First-principles data

Formula, Case, Functional, Remark, "E_seg^FS (substitutional site in bulk Mo → most stable site on either fracture surface, negative = bound) [eV]"
Mn impurity at the Sigma 3 (112) symmetric tilt boundary about [1-10] in bcc Mo, Γ = 1/0.73 atoms/nm², DFT (r2SCAN), not checked against measurements, -0.70